When Y6Al2CN in Fm-3m, No. 225 is calculated with DFT-r2SCAN, the computed energy gap is 0.0 eV.
We ran r2SCAN+rVV10 on ordered AuIn0.5Al0.5Se2 in I-4, No. 82 and found that its computed energy gap is 0.0 eV.
When RbKReH9 in Pnma, No. 62 is calculated with DFT-HSE06, the computed energy gap is 6.3 eV.
We ran DFT-HSE06 on rock-salt radium sulphide and found that its computed energy gap is 3.3 eV.
We ran r2SCAN+rVV10 on Tl2Se (thallous selenide) in P-3m1, No. 164 and found that its computed energy gap is 0.0 eV.
When CsAg2InCl6 in R3, No. 146 is calculated with DFT-HSE06, the computed energy gap is 3.1 eV.
When KBaTaO4 in I4mm, No. 107 is calculated with DFT-HSE06, the computed energy gap is 3.5 eV.
When Cu2ZrTe2S in C2/m, No. 12 is calculated with DFT-HSE06, the computed energy gap is 0.1 eV.
When CrNb2Te6 in P-1, No. 2 is calculated with DFT-HSE06, the computed energy gap is 0.0 eV.
When TiRhZnAl in F-43m, No. 216 is calculated with DFT-HSE06, the computed energy gap is 0.2 eV.
When CaNiSn in P4/nmm, No. 129 is calculated with DFT-HSE06, the computed energy gap is 0.0 eV.
When AgPdNpO6 in C2/c, No. 15 is calculated with DFT-HSE06, the computed energy gap is 0.9 eV.
When Cs2LiRhH6 in P-3m1, No. 164 is calculated with DFT-HSE06, the computed energy gap is 4.6 eV.
When SrLaMgTaO6 in F-43m, No. 216 is calculated with DFT-HSE06, the computed energy gap is 5.2 eV.
When Cu2As4S3Cl2 in P21/m, No. 11 is calculated with DFT-HSE06, the computed energy gap is 2.6 eV.
When Sc2ZrZn6 in P6/mmm, No. 191 is calculated with DFT-r2SCAN, the computed energy gap is 0.0 eV.